Calculated properties

beta-gallium oxide, Ge-Ti pair (Ge_Ga–Ti_Ga), charge +1, spin 1/2, on the Ga site with 4 O at a mean 1.84 Å and the Ga site with 6 O at a mean 2.00 Å, about C1 symmetry, nucleus: Ti with 6 O at 1.96 to 2.13 Å, part of the defect and with the most spin
functional: r2SCAN on HSE06 geometries
remark: transition-metal guests' couplings missed their lab check; much of the isotropic part may be the PAW potential's error; the orbital term is left out, and may be large; in a test radical the isotropic part was over 25% off the all-electron value
⁴⁷Ti isotropic hyperfine coupling constant: 24.9 MHz

AlN(0001), with three F for every four top Al atoms, surface F atom (bonded to Al; 0.1 Å below the adsorbate-free surface's top heavy atom; one of 4 alike) beside intact adsorbed Hf(NMe2)4, coverage 1.00 per nm²
functional: r2SCAN on r2SCAN+rVV10 geometries
remark: the slab has an unscreened polarization field; partly dissociated, with a bond stretched by over 18%; a bond of the surface opens
F Bader charge (ground state): -0.86 e
Bader charge on F in the core-hole state, including the charge of the hole: -0.02 e
difference between the highest and lowest initial-state F 1s shifts of like atoms: 0.58 eV

a bilayer of SnSSe (Se-Sn-S from the bottom) on ZrSe2 in AbC BaC stacking, sites lettered from the bottom, anions in capitals, strained to a common lattice
functional: rev-vdW-DF2 with spin-orbit coupling
remark: not checked against measurements; rough, as the gap is nearly or fully closed
theoretical bandgap energy: 0.15 eV

formation of Mo(NH)(PF3)* and PF3* from Mo(NH)(PF3)2* on the Mo/N-terminated (001) facet of β-phase Mo2N
functional: harmonic transition-state theory on RPBE//rev-vdW-DF2
remark: only an estimate, as no saddle converged
log10 of the rate constant of the forward reaction in s⁻¹ at 200 °C: 3.6
log10 of the rate constant of the forward reaction in s⁻¹ at 300 °C: 5.2
log10 of the rate constant of the forward reaction in s⁻¹ at 400 °C: 6.4
log10 of the reverse reaction rate per site in s⁻¹ at unit coverages and 300 °C: 7.3

In2O3 (amorphous), O atom (bonded to 4 In at 2.14 to 2.27 Å), undefected host, quenched structure no. 6
functional: HSE06 on r2SCAN geometries
remark: such values missed their lab check; a learned potential made the glass
¹⁷O quadrupolar coupling constant C_Q: -1.47 MHz

amorphous indium gallium oxide with an atomic In:Ga ratio of 3:1, O atom (bonded to 3 In and 1 Ga; 3.12 Å from the defect) at interstitial H (charge +1; as a hydroxyl; nearest metals In at 2.5 Å, In at 2.7 Å, In at 2.9 Å, In at 3.0 Å and In at 3.1 Å)
functional: r2SCAN
remark: such values missed their lab check; a learned potential made the glass
¹⁷O quadrupolar coupling constant C_Q: 1.66 MHz
EFG asymmetry parameter η: 0.44

β-Si3N4(0001) surface terminated with 6.0 NH2 and 6.0 NH per nm², band of the antisymmetric N-H stretch of NH2 bonded to Hf (2 modes per cell) at the reacting site after the step N-Hf(NH2)(NEtMe)2* + NH3 → N-Hf(NH2)2(NEtMe)* + HNEtMe (earlier: Hf(NEtMe)4 binds at N-H and loses NEtMe as HNEtMe, then NH3 replaces the grafted group's NEtMe with NH2, releasing HNEtMe), supercell cross-section 1.5 nm²
functional: PBEsol
remark: the product may have lower forms
d_avg of the bonds involved in the stretching mode: 1.022 Å

zinc-blende CdTe (F-43m), interstitial Au, with the pure elements as reservoirs
functional: r2SCAN+rVV10 with HSE06 band edges
remark: a lower state may be missing; not checked against measurements
formation energy (EF = Eg/2): 1.08 eV
lowest-formation-energy charge state at midgap: 1 e

the reaction 1/3 Al(CH3)3(g) + CoCl2(g) → Co(s) + 1/3 AlCl3(g) + CH3Cl(g)
functional: ωB97M(2) with measured sublimation enthalpies
remark: the same calculation in ωB97M-V missed its lab check
enthalpy change of the reaction at 298 K: -1.57 eV

(0001) face of hexagonal-phase La2O3 after hydroxylation, with OH at an areal density of 10.0 nm⁻², O atom (in C5H7O2; bonded to C, and to 2 La of the surface) of reacted acetylacetone (enol) (split into C5H7O2 (on La) and H (on O)), surface concentration Γ = 0.83 nm⁻²
functional: r2SCAN ΔSCF on r2SCAN+rVV10 geometries
remark: its lab check passed, but had no case like this; one of several forms of this termination; the surface is metastable, as it has a lower form; the substrate's O line converged slowly; other products may be lower; a little less sure, as it converged slowly
ΔBE(O 1s) vs. the substrate peak: 3.25 eV
final-state term of ΔEB(O 1s) relative to the substrate peak: 1.04 eV

h-boron nitride, Be-C pair (Be_B–C_B), experimental lattice parameters, q = -1, S = 1/2, approximately Cs symmetry
functional: r2SCAN on HSE06 geometries
sum of B atomic spin populations: 0.38 electrons
sum of Be atomic spin populations: 0.01 electrons
sum of C atomic spin populations: 0.51 electrons
sum of N atomic spin populations: 0.10 electrons

reaction Rh(EtCp)(chd)* → Rh(cyclo[CH2CHCHCHCHCH])(EtCp)* + H* on Rh(111) precovered with 1.3 (EtCp) per nm², 1.57 nm² cell, chd: 1,3-cyclohexadiene
functional: harmonic transition-state theory on r2SCAN+rVV10//rev-vdW-DF2
remark: the same calculation in rev-vdW-DF2 missed its lab check on clean surfaces' barriers; any barrier to entering the layer is left out; the slab's lower magnetic state isn't used; may be too fast, as any rise to the separated fragments isn't counted
base-10 logarithm of the reaction probability per incident gas molecule at 300 °C, if not blocked by the layer: 0.0

O atom transfer from adsorbed MoOBr3 to the Si-terminated Mo5Si3(110) surface, leaving MoBr3*
functional: optB88-vdW//rev-vdW-DF2
remark: the same calculation in rev-vdW-DF2 missed its lab check
Ea from the adsorbed reactant: 0.25 eV

SiCl2I2(a) → SiClI2(a) + Cl(a) on CoSi2(110)-Co/Si
functional: optB88-vdW//rev-vdW-DF2
remark: not checked against measurements
ΔrE for separately adsorbed species: -1.04 eV

amorphous indium zinc oxide with an atomic In:Zn ratio of 1:2, O atom (neighbours Zn at 1.92 Å (which has 3 O), Zn at 1.93 Å (4 O), Zn at 1.97 Å (4 O), Zn at 2.13 Å (5 O); 3.31 Å from the defect) at an O vacancy (charge +2; the missing O was bonded to 1 In and 3 Zn; nearest metals Zn at 2.3 Å, In at 2.4 Å, Zn at 2.8 Å, Zn at 2.9 Å and Zn at 3.0 Å), broadening of 1 eV, energy axis shifted so the ZnO peak matches experiment
functional: r2SCAN with half a core hole
remark: not checked against measurements; a learned potential made the glass
O K-edge absorption cross section at the 1st of 2 peaks: 1.05 Mb
X-ray absorption cross-section σ at the 2nd of 2 O K-edge peaks: 0.98 Mb

interstitial O in amorphous In-Ga-Zn oxide (In:Ga:Zn = 1:1:2), at a site where it rests at charge 0 as a peroxide ion, with O bonded to Zn at 1.97 Å, In at 2.17 Å, and O bonded to Zn at 2.06 Å, Zn at 2.06 Å, Zn at 2.41 Å
functional: HSE06 (relaxed in HSE06)
remark: a learned potential made the glass; not checked against measurements, and a related check on crystals missed; one site in one model
effective electron correlation energy (U): -0.98 eV